First-principles data

With HSE06 on r2SCAN+rVV10 geometries, we obtain for B4 AlN with 8.33% As occupancy of the anion site (stress-free Al48N44As4 supercell, coherent polarization reversal via the layered hexagonal structure) a theoretical Eg (at the transition state) of 2.8 eV.
With ωB97M(2) with measured sublimation enthalpies, we obtain for the reaction Ru(acac)3(g) + 27/10 SiH4(g) → Ru(s) + 27/10 SiH3OC(CH3)(CHC(CH3)(O))(g) + 3/10 CO2(g) + 6/5 CH4(g) (acac: acetylacetonate) (remark: the same calculation in ωB97M-V missed its lab check) a ΔH_rxn(298 K) of -2.53 eV.
Calculations on an O atom (bonded to 3 In at 2.07 to 2.15 Å) in In-Zn-O in the amorphous phase (In:Zn at. ratio 2:1) (pristine structure from quench run 3) with r2SCAN (remark: such values missed their lab check; a learned potential made the glass) yield a ¹⁷O quadrupole coupling C_Q (eQV_zz/h) of 4.54 MHz and an asymmetry parameter of the nuclear quadrupole interaction of 0.35.
Calculations on aqueous [Mo(C6H4O2)(H2O)4]⁺ (octahedral, quartet, ligand bound by 2 phenolic O; ligand, in any protonation state: catecholate) with ωB97M-V/SMD//B3LYP-D4 with no outer waters (remark: a structure keeps a stray imaginary mode) yield an IAO-derived charge on the molybdenum atom of 1.48 e, a total IAO partial charge on catecholate of -1.22 e, an average net charge per water ligand from IAO population analysis of 0.19 e, a q_IAO(most positive H) of 0.444 e and a Mo spin population of 2.81.
Calculations on the reaction Nb-O + CH3OH → Nb-OCH3 + H-O of one molecule with one Nb-O bond in vitreous Nb2O5 (scission of one 1.8 Å bond chosen for its low-energy product, with 5 O around the attacked niobium and 2 Nb subtending 142° at the leaving oxygen) with rev-vdW-DF2 on r2SCAN+rVV10 geometries (remark: the same calculation in r2SCAN+rVV10 missed its lab check on reaction energies; a learned potential made the glass; other bonds change too; the search is unsure in glasses with a metal; the attacked bond doesn't fully break) yield a ΔE_rxn (vs. free molecule + empty glass, negative = favourable) of -0.73 eV.
Calculations on the •Ge≡Ge3 defect near the SiO2/Ge(001) interface (1.1 Å into the Ge from interface 2, total charge 0, reaction: Ge• + H2O → Ge-OH + H) with LC-ωPBE (remark: one path at one site in one model; the released atom ends up bonded, not free; a higher saddle may be missing; not checked against measurements) yield a transition-state energy relative to the isolated neutral dangling bond and gas-phase H2O of 1.53 eV.
With LAK ΔSCF on r2SCAN geometries, we obtain for a Zn atom (with a share of the trapped electrons; neighbours O at 1.95, 1.95 and 2.07 Å; nearest metal In at 2.68 Å; 1.95 Å from the defect) at an O vacancy (charge 0; the missing O was bonded to 2 In and 2 Zn; nearest metals In at 1.2 Å, Zn at 2.0 Å, In at 2.5 Å, Zn at 2.7 Å and Zn at 3.6 Å) in In-Zn-O in the amorphous phase (In:Zn at. ratio 1:5) (remark: not checked against measurements; a learned potential made the glass) a Zn 2p BE shift vs. mean Zn BE of the defect-free film of -0.08 eV.
With transition-state theory on r2SCAN+rVV10 with PBEsol's prefactor, we obtain for a lone Sn adatom at a square-microfaceted A step on Ti(0001) (remark: this method missed its lab check on barriers) a hop frequency per pathway along the bottom of the step at 25 °C of 1.3e+08 s⁻¹, a hop frequency per pathway along the bottom of the step at 100 °C of 8.6e+08 s⁻¹, a hop frequency per pathway along the bottom of the step at 250 °C of 7.5e+09 s⁻¹ and a hop frequency per pathway along the bottom of the step at 400 °C of 2.5e+10 s⁻¹.
Calculations on Tc on Si's site in beta-Si3N4 in P63/m (net spin 0 μB at charge -1 and 1 μB at charge -2) with r2SCAN (remark: such energies were too low in their lab check) yield a vertical emission energy for radiative capture of an electron by the defect in charge state -1 of 0.16 eV, a Franck-Condon photoionization energy for electron release from charge -2 of 1.80 eV, a vertical luminescence energy for valence-band hole capture, initial defect charge -2 of 3.19 eV and a Franck-Condon photoionization energy for hole release from charge -1 of 4.82 eV.
Calculations on Zn on Al's site in MgAl2O4 spinel in Fd-3m with r2SCAN with HSE06 band edges (remark: a further charge may be stable; this method missed its lab check) yield a maximum stable charge state, q_max of 0.00 e and a minimum stable charge q_min of -1 e.
Calculations on an isolated Mn adatom on strained W(110) (in-plane εxx = εyy = −3%) with transition-state theory on RPBE with r2SCAN+rVV10's prefactor (remark: not checked against measurements) yield a single-path hopping rate in the most favorable direction at 25 °C of 5.3e+06 s⁻¹, a single-path hopping rate in the most favorable direction at 100 °C of 7.3e+07 s⁻¹, a single-path hopping rate in the most favorable direction at 250 °C of 1.5e+09 s⁻¹ and a single-path hopping rate in the most favorable direction at 400 °C of 7.6e+09 s⁻¹.
Calculations on the etch step *AlF2 + HCl(g) → *AlF2-Cl + H (on 1 O) (HCl splitting its H-Cl bond) on fluorinated α-Al2O3(0001), with 5.1 terminal F and 5.1 bridging F per nm² (1.37 nm² cell) with transition-state theory on RPBE//r2SCAN+rVV10 (remark: not checked against measurements) yield a common logarithm of the rate in s⁻¹ per empty site for crossing the barrier from the gas at 1 Torr and 25 °C of -12.5, a common logarithm of the rate in s⁻¹ per empty site for crossing the barrier from the gas at 1 Torr and 250 °C of -6.1 and a common logarithm of the rate in s⁻¹ per empty site for crossing the barrier from the gas at 1 Torr and 600 °C of -2.6.
With LAK on r2SCAN geometries, we obtain for a Ga atom (bonded to 4 O; 3.51 Å from the defect) at interstitial H (charge -1; as a hydroxyl; nearest metals Zn at 2.3 Å, Zn at 2.4 Å, Ga at 2.5 Å, Ga at 2.6 Å and Zn at 2.7 Å) in a-In–Ga–Zn–O with cation ratio In:Ga:Zn = 2:3:1 (remark: such values missed their lab check; a learned potential made the glass; metals trap two of the electrons, and in HSE06 such forms are almost never as stable as charge +1) a nuclear quadrupole coupling constant C_Q of ⁷¹Ga of -15.0 MHz.
Calculations on a bilayer of PtSSe (Se-Pt-S from the bottom) on PtSSe (S-Pt-Se from the bottom) in AbC CbA stacking (stacking order: bottom → top, anions: uppercase) with HSE06-D3(BJ) on r2SCAN+rVV10 geometries (remark: not checked against measurements; sensitive to the layer spacing, which this method didn't relax) yield an energy difference relative to the AbC AcB stacking configuration of 177.38 meV per unit cell.
With r2SCAN with half a core hole, we obtain for an O atom (neighbours Ga at 1.82 Å (which has 4 O), In at 2.21 Å (7 O), In at 2.22 Å (5 O); 2.97 Å from the defect) at an O vacancy (charge 0; the missing O was bonded to 1 In and 2 Ga; nearest metals In at 1.7 Å, Ga at 1.8 Å, Ga at 2.8 Å, Ga at 3.1 Å and In at 3.3 Å) in In-Ga-O in the amorphous phase (In:Ga at. ratio 1:2) (1 eV broadening applied, energy calibrant: measured ZnO peak) (remark: such values missed their lab check; a learned potential made the glass; includes a lasting rearrangement of the glass) an oxygen K-edge photoabsorption onset (defined by σ reaching 0.25 Mb) of 531.61 eV, a centre of gravity of the oxygen K-edge X-ray absorption spectrum over 528–548 eV of 538.64 eV, an O K-edge XANES peak energy (peak 1 of 6) of 533.3 eV, an E_peak (O K-edge XAS, 2nd of 6 peaks) of 535.1 eV, an oxygen K-edge NEXAFS peak position (3rd peak out of 6) of 536.9 eV and a position of the 4th of 6 absorption peaks at the O K edge of 540.0 eV.
Calculations on the gas-phase protolysis Ta(CH3)3Cl2 + CH3OH → Ta(CH3O)(CH3)3Cl + HCl with ωB97X-D3(BJ) yield a r(Ta–Cl) of the reacting bond in the first reactant of 2.33 Å, a Mayer bond index for the Ta-Cl bond that reacts in the first reactant of 1.11, a first reactant's Hirshfeld charge on tantalum of 0.68 e, a separation between the H and O atoms of the second reactant's reacting bond of 0.96 Å and a Mayer bond order (MBO) of the reactive H–O bond in the second reactant of 0.98.
Calculations on the reaction SiH4(g) → SiH3* + H* (dissociative adsorption; SiH3 goes to the As atom and H to the Ga atom) at two top atoms that face each other across a trough (bare Ga and bare As) on clean GaAs(110) (1.35 nm² cell) with transition-state theory on RPBE//r2SCAN+rVV10 (remark: r2SCAN+rVV10 missed its lab check on barriers) yield a lg(r/s⁻¹) per free surface site, gas → TS, 1 Torr, 400 °C of -6.0, a lg(r/s⁻¹) per free surface site, gas → TS, 1 Torr, 550 °C of -4.5 and a lg(r/s⁻¹) per free surface site, gas → TS, 1 Torr, 700 °C of -3.5.
Calculations on a substitutional Au impurity at the Ga site (Au(Ga)) in GaN (direction-averaged, q = -2, n_def = 1e20 cm⁻³, carrier-phonon scattering not included) with r2SCAN + T-matrix and Boltzmann transport (remark: this method missed its lab check on dopants that give free carriers; the defect's scattering is probably a little low) yield a κph at T = 200 K of 89.5 W m-1 K-1, a κph at T = 400 K of 59.8 W m-1 K-1 and a κph at T = 600 K of 46.9 W m-1 K-1.
With HSE06, we obtain for an N vacancy near the interface of pseudomorphic Al0.5Ga0.5N on GaN(0001) (3.6 Å into the GaN from interface 2, the N face, (000-1), of GaN against Al0.5Ga0.5N, at a site bonded to 4 Ga) (remark: one site in one model; this method missed its lab check) an isotropic HFCC (69Ga) of the atom with the largest spin population, charge state 0 of 884.9 MHz.
With r2SCAN, we obtain for substitutional Sn on the W site in amorphous W36Si14N50 (mean value over the sites sampled) (remark: not checked against measurements; a learned potential made the glass; the glass settled further at some sites; sites were chosen for an easy hop of the host's atom) an Em into a neighbouring V_W of 1.08 eV.
Calculations on α-Ga2O3 (R-3c) doped with Al on 6.25% of the Ga sites (2.6×10²¹ cm⁻³) (periodic array of neutral dopants, at the undoped r2SCAN lattice, site symmetry 3) with r2SCAN (remark: not checked against measurements) yield a mean radius R1 of the first coordination shell of Al of 1.935 Å, a minimum nearest-neighbor bond length d_min of Al of 1.882 Å, a longest first-neighbour distance around the aluminum atom of 1.989 Å, a deviation of the aluminum position from the ideal site of 0.06 Å and an average nearest-neighbor distance of the replaced atom in the undoped crystal of 1.999 Å.
With r2SCAN+rVV10, we obtain for the etch step COF2(g) → COF (on 1 As) + F (on 1 In) (COF2 breaking its C-F bond) on pristine In0.5Ga0.5As(110) (cell area 1.46 nm²) (remark: the alloy is an ordered stand-in; the saddle covers only a later part of the step) a ZPE correction to the transition-state energy relative to the separated reactants of -0.04 eV.
Calculations on a substitutional Ag impurity at the Ga site (Ag(Ga)) in GaP (Δμi = 0 for all elements, relative to the elemental phases) with r2SCAN with HSE06 band edges + a polaron self-interaction correction (remark: not checked against measurements) yield a defect formation energy with EF halfway between the VBM and CBM of 2.41 eV and a defect charge state q (EF at midgap) of -1 e.
With r2SCAN on r2SCAN+rVV10 geometries, we obtain for the reaction Si-C + CH3OH → Si-OCH3 + H-C of one molecule with one Si-C bond in a-SiBCN containing 8 at.% H (Si28B24N54C8H10 cell) (for the bond that gave the lowest TS in the search) (remark: barely checked against measurements; the glass is a bond-switching model; this glass's gap and easiest reactions may be those of defects; probably about 0.2 eV too low, to judge by coupled cluster on molecules; the molecule may have easier ways to react; the attacked bond doesn't fully break) a reaction barrier measured from the molecule's most stable state beside the bond of 0.68 eV.